Computed values

r2SCAN+rVV10 run on TiN(111) with 1 ML O on the next N sites, H on 1/3 of the O, and adsorbed F2, coverage 1.08 per nm², reacted: split into 2 × F (on Ti), 1 F-F bond opened (remark: an idealized termination) finished: adsorption energy contribution from nonlocal vdW correlation = 0.01 eV